According to transition-state theory on ωB97M(2)//PBE0-D3(BJ), the gas-phase reaction BiEt3 + NH3 → BiEt2(NH2) + C2H6 (remark: not checked against measurements; the barrier from the reactants' complex may be much higher) has a log10 of the pseudo-first-order rate coefficient (s⁻¹) at 200 °C under 100 Pa of the co-reactant of -18.4, a log10 of the pseudo-first-order rate coefficient (s⁻¹) at 300 °C under 100 Pa of the co-reactant of -14.6 and a log10 of the pseudo-first-order rate coefficient (s⁻¹) at 400 °C under 100 Pa of the co-reactant of -12.0.
According to DLPNO-CCSD(T)/CBS//B3LYP-D4 plus ωB97M-V/SMD solvation, Si–Br bond rupture by F⁻(aq) in the post-halogen-etch silicon model cluster SiH2(SiH3)–Br (3 additional explicit H₂O, etchant at 1 mol L⁻¹, associative reaction path) (remark: this method missed its lab check; the change with temperature is unreliable; rough, as its top isn't a saddle) has a decadic logarithm of the Eyring–Polanyi rate per bond in s⁻¹ at 80 °C with etchant at 1 mol dm⁻³ of 6.5.